Q: What does r2SCAN meta-GGA give for La2Ag3ZnAl4 (space group P-4m2) (remark: metallic, and in good metals electrons carry most of the heat)?
A: The bulk over shear modulus is 2.10, the longitudinal sound speed is 4.67 km/s, the transverse sound speed is 2.52 km/s, the mean sound speed is 2.81 km/s, the Debye temperature is 303 K and the minimum lattice thermal conductivity is 0.71 W/(m K).

Q: What does r2SCAN+rVV10 give for V₃Se₂S₄ (space group #156)?
A: The magnetic moment is 0.00 μB/atom.

Task: estimate the r2SCAN meta-GGA result for KCd₂AcF₈ (space group #119).
Answer: formation energy -3.21 eV/atom

Q: What does r2SCAN+rVV10 give for AgMgTe2 (space group Amm2)?
A: The resistivity times mean free path along worst axis is 68.6 ×10⁻¹⁶ Ω m².

Task: estimate the r2SCAN+rVV10 shifted to the HSE06 gap result for CmH₂At (space group #166).
Answer: refractive index at 589 nm (across c) 2.66 and refractive index at 589 nm (along c) 2.62

Q: What does r2SCAN meta-GGA give for Ba₂Mg₃In₅ (space group #115)?
A: The mean Bader basin volume (Ba) is 30.3 Å³, the mean Bader basin volume (Mg) is 10.3 Å³ and the mean Bader basin volume (In) is 41.2 Å³.

Task: estimate the HSE06 hybrid DFT result for C₁₃H₁₄O₃ (space group #2).
Answer: calculated band gap 4.13 eV

Task: estimate the r2SCAN meta-GGA result for SrGeSeO₆ (space group #149).
Answer: electrons per atom (filled shells, Ge 4s) 0.6, band centre from the valence band top (filled shells, Ge 4s) -7.33 eV, electrons per atom (filled shells, Ge 4p) 1.0, band centre from the valence band top (filled shells, Ge 4p) -4.25 eV, electrons per atom (filled shells, Se 4p) 1.4 and band centre from the valence band top (filled shells, Se 4p) -5.82 eV

Q: What does r2SCAN meta-GGA give for Sb-121 Moessbauer spectrometry of Ca₂NiSbO₆ (space group #2)?
A: The mean isomer shift against InSb is 7.85 mm/s.

Q: What does r2SCAN+U give for Ti₂VO₆ (space group #58)?
A: The bulk modulus is 161 GPa.

Task: estimate the r2SCAN meta-GGA result for ZrMnC (space group P-62m).
Answer: site moments (Zr) -0.24 μB and site moments (Mn) 2.86 μB

Task: estimate the HSE06 hybrid DFT result for Ce₃N₂Te₂ (space group #12).
Answer: calculated least direct gap 1.27 eV

Q: What does r2SCAN meta-GGA give for CaGa6Al2 (space group Immm)?
A: The colour CIELAB (L*) is 87, the colour CIELAB (a*) is -1, the colour CIELAB (b*) is -3 and the colour CIELAB (C*) is 3.

Q: What does r2SCAN meta-GGA give for Ba₃PtAg (space group #65)?
A: The mean Bader basin volume (Ba) is 35.6 Å³, the mean Bader basin volume (Pt) is 43.9 Å³ and the mean Bader basin volume (Ag) is 52.9 Å³.

Task: estimate the r2SCAN+rVV10 result for In₃Bi₂ (space group #15).
Answer: states at the Fermi level 0.38 per eV per atom

Q: What does r2SCAN meta-GGA give for SrLaZn₂ (space group #123)?
A: The quadrupole coupling size (La) is 3.22 MHz, the highest NQR line (La) is 0.689 MHz, the field gradient Vzz (Zn) is 1.15 ×10²¹ V/m², the field gradient's asymmetry (Zn) is 0.71, the quadrupole coupling size (Zn) is 3.41 MHz and the highest NQR line (Zn) is 0.945 MHz.